Simulation summary

theta-copper dialuminide (space group I4/mcm, tetragonal), isolated As solute atom / r2SCAN (remark: it replaces Al) / heat of solution at saturation 1.74 eV / change of volume 2.7 Å³ per solute atom / strongest binding with a neighbouring vacancy 0.31 eV
Si2(CN2)N2 (space group Aea2), Si on N's site, site 8b at 0.03 0.09 0.06 / HSE06 (remark: further charges may be stable) / transition level above valence band (+3/+1) 1.21 eV / transition level below conduction band (+3/+1) 4.59 eV / transition level above valence band (+1/0) 2.76 eV / transition level below conduction band (+1/0) 3.03 eV / transition level above valence band (0/-1) 3.69 eV / transition level below conduction band (0/-1) 2.10 eV
c-silicon, complex of F at an interstitial site and F at an interstitial site / r2SCAN / binding energy (positive if they attract) (F_i(+1) + F_i(+1) → F_i–F_i(+2)) -0.15 eV / binding energy (positive if they attract) (F_i(-1) + F_i(+1) → F_i–F_i(0)) 1.46 eV
Pb2B2O5 (space group P1, triclinic), interstitial O / r²SCAN with HSE06 band edges (remark: further charges may be stable) / transition level above valence band (0/-1) 1.83 eV / transition level below conduction band (0/-1) 1.94 eV / transition level above valence band (-1/-2) 1.85 eV / transition level below conduction band (-1/-2) 1.92 eV
scheelite-type rubidium periodate, Sr dopant on a Rb site / r²SCAN with HSE06 band edges (remark: further charges may be stable) / unpaired electrons (charge +1) 0.00 / unpaired electrons (charge 0) 1
Sr3CoC3N3 (space group P6_3/m, hexagonal), (10-10)-oriented surface, outermost layer N, subsurface Sr, from the bulk band edges / HSE06 / electron affinity 0.94 eV
Sr7ZrB6O18 (space group R-3, rhombohedral), Zr-on-Sr antisite defect, 3a (0, 0, 0) / DD-RSH-CAM (remark: further charges may be stable) / transition level above valence band (+2/+1) 6.38 eV / transition level below conduction band (+2/+1) 1.69 eV / transition level above valence band (+1/0) 7.00 eV / transition level below conduction band (+1/0) 1.07 eV
BaS2 (space group C2/c), S vacancy / HSE06 / transition level above valence band (0/-4) 2.05 eV / transition level below conduction band (0/-4) 0.65 eV
rock salt magnesium oxide, complex of a B dopant on a Mg site and a N dopant on an O site / PBE0 (remark: B_Mg–N_O(+4) has rearranged away from the named sites; B_Mg–N_O(+4) may not be converged) / binding energy (positive if they attract) (B_Mg(+1) + N_O(+3) → B_Mg–N_O(+4)) 3.42 eV
zinc blende gallium phosphide, complex of a Cd dopant on a Ga site and a S dopant on a P site / HSE06 / binding energy (positive if they attract) (Cd_Ga(-1) + S_P(+1) → Cd_Ga–S_P(0)) 0.72 eV
SnBeAg2S4 (space group I-42m, tetragonal), (103)-oriented surface, outermost layer Ag, subsurface S, from the bulk band edges / r2SCAN / electron affinity 4.80 eV
GaAgSr (space group P-6m2, hexagonal), (11-22)-oriented surface, outermost layer half a plane of GaAgSr, subsurface GaAgSr / r2SCAN / outer atoms move out from slab middle (Ga) -0.72 Å / outer atoms move out from slab middle (Ag) -0.56 Å / outer atoms move out from slab middle (Sr) 0.07 Å